{"formula": "a-GaZnO (Ga:Zn = 5:1)", "case": "O atom (neighbours Ga at 1.85 Å (which has 5 O), Ga at 1.86 Å (5 O), Zn at 1.99 Å (4 O); 2.82 Å from the defect) at an O vacancy (charge +1; the missing O was bonded to 2 Ga and 2 Zn; nearest metals Ga at 1.8 Å, Zn at 2.0 Å, Zn at 2.2 Å, Ga at 2.3 Å and Ga at 3.2 Å)", "xc": "LAK on r2SCAN geometries", "remark": "a learned potential made the glass; this form is never the stable one in HSE06", "net s spin on the atom (in its PAW sphere) [electrons]": 0.010, "net p spin on the atom (in its PAW sphere) [electrons]": 0.073}
{"formula": "Si(100)-(2×1), with one F on each dimer atom", "case": "etch step (*O)2(*SiF)SiF + F(g) → (*O)(*SiF)SiF2 + *O• (F• breaking the Si-O back bond, from the Si side; O inserted in two of its back bonds), 1.18 nm² cell", "xc": "r2SCAN+rVV10", "remark": "this method missed its lab check on barriers; a barrierless path may exist; its electronic state is in doubt; semilocal DFT tends to lower or remove radicals' barriers; the saddle covers only a later part of the step", "activation barrier (from the start of the path) [eV]": 0.07, "transition-state energy (relative to the separated reactants) [eV]": -3.09, "overall barrier (largest rise from any state to a later one) [eV]": 0.07}
{"formula": "InGaZnO₄ (amorphous, low density, 5.53 g/cm³)", "case": "In atom (bonded to 6 O at 2.05 to 2.32 Å), quenched sample no. 3, free of defects", "xc": "r²SCAN", "remark": "such values missed their lab check, which had only other elements; a learned potential made the glass", "quadrupole coupling C_Q of ¹¹⁵In [MHz]": 225, "field-gradient asymmetry η": 0.73}
{"formula": "a-InZnO (In:Zn = 1:3)", "case": "Zn atom (neighbours O at 1.92, 1.93 and 2.03 Å; H at 1.61 Å; nearest metal Zn at 2.64 Å; 1.61 Å from the defect) at an O vacancy holding two H (charge +1; as two H on metals; the missing O was bonded to 2 In and 2 Zn; nearest metals Zn at 1.8 Å, Zn at 2.4 Å, In at 2.5 Å, In at 2.6 Å and Zn at 2.7 Å)", "xc": "HSE06 on r2SCAN geometries", "remark": "a learned potential made the glass; the structure isn't a minimum in HSE06; the isotropic part lacks core polarization; this form is never the stable one in HSE06", "isotropic ⁶⁷Zn hyperfine coupling [MHz]": 25.0, "principal ⁶⁷Zn hyperfine value (smallest in size) [MHz]": 21.2, "principal ⁶⁷Zn hyperfine value (middle in size) [MHz]": 22.7, "principal ⁶⁷Zn hyperfine value (largest in size) [MHz]": 31.2}
{"formula": "chlorinated m-HfO₂(-111) with 9.2 Cl/nm²", "case": "reaction Hf(tfac)* + 3 Cl* → Hf vacancy + HfCl3(tfac)(g) (tfac = trifluoroacetylacetonate) at a top Hf atom (originally bonded to 4 O and 3 Cl), 1.31 nm² supercell", "xc": "ωB97M-V//r2SCAN+rVV10", "remark": "not checked against measurements; includes the strain of a crowded layer; may include a rearrangement of the surface", "desorption energy of the etch product [eV]": 2.42}
{"formula": "hydroxylated α-cristobalite SiO₂(101) surface with a single-silanol density of 4.9 OH/nm²", "case": "etch step (*CH2)(*O)2SiF + H(g) → (*O)2SiHF + *CH2• (H• breaking the Si-C back bond, from the Si side; CH2 in place of one of the site's O neighbours), 1.63 nm² supercell", "xc": "transition-state theory on r2SCAN+rVV10", "remark": "this method missed its lab check on barriers; semilocal DFT tends to lower or remove radicals' barriers", "log10 of the rate of crossing the barrier in s⁻¹ (from the gas at 1 Torr, per free site, 25 °C)": -9.3, "log10 of the rate of crossing the barrier in s⁻¹ (from the gas at 1 Torr, per free site, 250 °C)": -3.3, "log10 of the rate of crossing the barrier in s⁻¹ (from the gas at 1 Torr, per free site, 600 °C)": -0.2}
{"formula": "gaseous AlBr3(C2H4)⁺", "case": "doublet, cation of: tribromo(ethylene)aluminium", "xc": "ωB97X-D3(BJ)", "highest Hirshfeld spin population on one Br atom": 0.50, "Hirshfeld spin population on the ethylene ligand": 0.00}
{"formula": "product complex (PC) for the ligand exchange SnCl₄(g) + AlH(CH₃)₂(g) → SnHCl₃(g) + Al(CH₃)₂Cl(g)", "case": "singlet spin state", "xc": "ωB97M-V//ωB97X-D3(BJ)", "remark": "not checked against measurements", "enthalpy at 298 K relative to the separated reactants [kJ/mol]": -150.6}
{"formula": "electron-impact dissociative attachment of CClBr₂ gas forming CClBr and Br⁻", "xc": "B2GP-PLYP-D3(BJ)//ωB97X-D3(BJ)", "remark": "not checked against measurements", "thermochemical threshold energy at 0 K [eV]": -0.92}
{"formula": "the gas-phase dissociation ZrCl4(PMe3) → ZrCl3(PMe3) + Cl", "xc": "PBE0-D3(BJ)//ωB97X-D3(BJ)", "remark": "not checked against measurements", "bond dissociation energy at 0 K [eV]": 4.62}
{"formula": "Gd-substituted polar orthorhombic ZrO₂ with Gd on 6.25% of cation sites and 1.56% of the O sites vacant to compensate it", "case": "film orientation (001), 0% biaxial strain, single quasi-random Zr₃₀Gd₂O₆₃ supercell, lowest unconstrained path located for switching 32 formula units", "xc": "LDA", "remark": "not checked against measurements", "switching barrier [meV per formula unit]": 16.1}
{"formula": "rock-salt AlN doped with 33.3 at.% Yb (cation basis)", "case": "fully relaxed, single Al₃₂Yb₁₆N₄₈ SQS", "xc": "HSE06 on r2SCAN+rVV10 geometries", "remark": "this method missed its lab check; 4f levels left out", "computed band gap (counting any defect levels) [eV]": 2.69}